At the r²SCAN level, interstitial F in a stack of monoclinic ZrO₂(010) between TiN(001) electrodes with 5.5 extra O per nm² (2.4 Å inside the electrode from interface 1, 9.2×10¹³ per cm²) (remark: one site in one model; the defect moves or rebonds away from this site; another form of the defect shifts it differently; only its sign was checked against measurements) shows a shift of the electron barrier (positive if the effective work function rises) of 0.00 eV.

At the LAK level, F_O in a stack of (010)-oriented m-HfO₂ between (001)-oriented TiN electrodes with an O excess of 7.5 nm⁻² (4.5 Å from the electrode's outer plane at interface 1, in the monoclinic HfO2, at a site bonded to 3 Hf, 9.4×10¹³ per cm²) (remark: one site in one model; includes a wider rearrangement of the stack; only its sign was checked against measurements) shows a shift of the electron barrier (positive if the effective work function rises) of -0.31 eV.